[PBEsol ΔSCF on r2SCAN+rVV10 geometries] SiO2 (amorphous, dried, strained and exposed Si, free OH: 1.4/nm²), C atom (in C8H11O2Si; bonded to H and 2 C; one of 5 alike) of reacted SiPh(OMe)3 (split into C8H11O2Si (on O) and CH3O (on Si)), areal coverage of 0.69 per square nanometer (remark: its lab check passed, but had no case like this; one small patch, and a learned potential made the glass; the surface is metastable, as it has a lower form; other products may be lower): C 1s BE (vs. E_vac of the adsorbate-free surface, one-point calibration to experiment) = 289.60 eV
[ωB97X-D3(BJ)] gaseous AlFI, name: fluoroiodoaluminium: Hirshfeld charge of the aluminum atom = 0.43 e, Hirshfeld charge of the fluorine atom = -0.30 e, Hirshfeld charge of the iodine atom = -0.13 e, Hirshfeld spin density on Al = 0.77, Hirshfeld spin density on F = 0.05, Hirshfeld spin density on I = 0.18
[harmonic transition-state theory on optB88-vdW//rev-vdW-DF2] CH2OH* dissociation to CHOH* + H* over the Ru/Si-terminated CsCl-type RuSi(110) slab (remark: the same calculation in rev-vdW-DF2 missed its lab check on barriers): log10 of the rate constant of the forward reaction in s⁻¹ at 200 °C = 6.8, log10 of the rate constant of the forward reaction in s⁻¹ at 300 °C = 8.0, log10 of the rate constant of the forward reaction in s⁻¹ at 400 °C = 8.7, log10 of the reverse rate coefficient in s⁻¹ per surface site at 300 °C, for unit coverages of the reacting species = 7.3
[transition-state theory on ωB97M-V//r2SCAN+rVV10] H-covered silicon (001) surface with 2×1 periodicity, apart from the reaction site, containing one subsurface Ge atom just under the reaction site, reaction SiH2Cl2(g) → SiH2Cl* + Cl* (dissociative adsorption) at the two atoms of one dimer (bare Si and bare Si), cell cross-section 2.36 nm² parallel to the surface (remark: r2SCAN+rVV10 missed its lab check on barriers): log10(k/s⁻¹) from the adsorbed state at 800 °C = 11.2, log10(k/s⁻¹) from the adsorbed state at 1000 °C = 11.3
[DFT (r2SCAN)] bixbyite diindium trioxide, N–vacancy complex (N_O–Vac_In), charge +4, C1 symmetry, local vibrational mode: the 6th highest of 6 found about its light atoms, mostly of atoms other than the defect's N (remark: further local modes may be missing): fraction of the mode's kinetic energy on one O atom 1.24 Å from the defect N atom = 0.34, fraction of the mode's kinetic energy on one O atom 1.30 Å from the defect N atom = 0.32, fraction of the mode's kinetic energy on one O atom 1.23 Å from the defect N atom = 0.28, KE(defect N)/KE(mode) = 0.05
[hybrid DFT (HSE06)] 4H-carborundum (P63mc), C-site Ni (Ni_C), lattice site of multiplicity 2 and Wyckoff letter a, bonded to 4 Si, bond lengths averaging 1.89 Å (remark: less sure for a partly filled d or f shell; a charge may not be stable; the host's gap may be too narrow; this method missed its lab check): (2-/-) defect level above the top of the valence band = 3.12 eV, (2-/-) defect level below the bottom of the conduction band = 0.02 eV
[optB88-vdW//rev-vdW-DF2] reaction cyclo[CCCHCHCH]* → CCHCHCHC* on Al-terminated γ-TiAl(110) (remark: the same calculation in rev-vdW-DF2 missed its lab check): barrier height from the adsorbed reactant to the transition state = 0.22 eV
[HSE06 on r2SCAN+rVV10 geometries] GaN in the flat-layer P6_3/mmc-type hexagonal structure (planarity imposed), with Ca on 4.17% and Zr on 4.17% of cation sites, stress-free, Ga44Ca2Zr2N48 SQS supercell, one configuration (remark: not checked against measurements): energy relative to the wurtzite-type (B4) structure = 412.9 meV per formula unit
[HSE06-D3//r2SCAN+rVV10] MeSO3H adsorbed on Si(100)-(2×1), with one H on each dimer atom, 0.85 intact molecules per nm² (remark: not checked against measurements): adsorption energy (negative if bound) = -0.50 eV
[r2SCAN+rVV10] NH2/NH-terminated β-Si3N4(0001) (6.0 NH2 nm⁻², 6.0 NH nm⁻²), band of the wag of NH2 bonded to Mo (mixed with the Mo-N stretch of NH2 bonded to Mo; one mode per cell) at the reacting site after the step N-MoCl4* + NH3 → N-MoCl3(NH2)* + HCl (earlier: MoCl5 binds at N-H and loses Cl as HCl; one surface proton had also moved), cell covering 1.5 square nanometres (remark: not checked against measurements; the product may have lower forms; less sure, as it couples to atoms that were held): per-cell infrared absorption intensity for light polarized normal to the surface = 26 km/mol
[PBE0-D3(BJ)/SMD//B3LYP-D4 with no outer waters] solution-phase equilibrium C3H3N2⁻ + [Cu(H2O)6]²⁺ ⇌ [Cu(C3H4N2)(OH)(H2O)3]⁺ + 2 H2O (solvent: water), ligand, in any protonation state: imidazole (remark: the same calculation in ωB97M-V/SMD missed its lab check; the method's mean absolute error on like measurements is 8.8 log units): common logarithm of the equilibrium binding constant at 25 °C = 19.6
[transition-state theory with Eckart tunneling on CCSD(T)//ωB97X-D3(BJ)] homogeneous gas-phase protolytic reaction between IrF6 and HCl producing IrClF5 and HF (remark: the same calculation in ωB97M-V missed its lab check on rates; one step's saddle wasn't found in DFT; strong spin-orbit coupling is left out; its basis overbinds saddles with such heavy atoms, so the barrier is probably too low): common logarithm of the high-pressure limiting rate coefficient in cm³ molecule⁻¹ s⁻¹ at 100 °C = -27.4, common logarithm of the high-pressure limiting rate coefficient in cm³ molecule⁻¹ s⁻¹ at 200 °C = -23.9, common logarithm of the high-pressure limiting rate coefficient in cm³ molecule⁻¹ s⁻¹ at 300 °C = -21.7, common logarithm of the high-pressure limiting rate coefficient in cm³ molecule⁻¹ s⁻¹ at 400 °C = -20.0